DFT results

formula & space group & system & functional & volume per atom [A^3/atom] \\
\hline
tetragonal GaGeNi & P4/nmm, #129 & - & DFT (PBEsol) & 14 \\
In2GaAlP4 & Pm & -3% uniaxial strain along [010] & r2SCAN meta-GGA & 23 \\
orthorhombic CoIn$_{3}$Ni$_{2}$ & Cmmm, #65 & - & r²SCAN+rVV10 & 17 \\
rhombohedral As$_{4}$Ga$_{3}$In$_{2}$N & R3m, #160 & - & DFT (PBEsol) & 22 \\
HfZrS4 & P2/m & - & r²SCAN+D3(BJ) & 23 \\
CsRbPb2Cl6 & Pmn21 & - & PET-OMat-S+D3(BJ) (machine-learned potential) & 32 \\
In3TaS4 & I-43m & - & r2SCAN meta-GGA & 28 \\
HfTiB4 & P6/mmm & 1 + 1 superlattice & OFR2 & 9 \\